Computed values

[optB88-vdW//r2SCAN+rVV10] amorphous HfO2 with 6.7 F per nm², reaction Ru(dmbd)(CO)3 → Ru(dmbd)(CO)2* + CO (Ru(dmbd)(CO)3 = tricarbonyl(2,3-dimethylbutadiene)ruthenium), 1.19 nm² cell (remark: r2SCAN+rVV10 missed its lab check on barriers; one patch of a glass that a learned potential made; the slab has a lower form): energy barrier with respect to the adsorbed state = 1.24 eV, apparent barrier (transition state vs. separated reactants) = 0.02 eV
[rev-vdW-DF2//r2SCAN+rVV10] bare TiN(100), reaction [C2H5S]* + Ru(tmm)(CO)3 → [C2H5S]Ru(tmm)(CO)2* + CO (Ru(tmm)(CO)3 = tricarbonyl(trimethylenemethane)ruthenium) at a full inhibitor layer of diethyl disulfide (bound by Et2S2 → 2 C2H5S*; 2.8 per nm²), 1.78 nm² cell (remark: not checked against measurements; a higher saddle may lie on the way; from a constrained structure, not a true saddle; its electronic state is in doubt): energy barrier with respect to the adsorbed state = 2.71 eV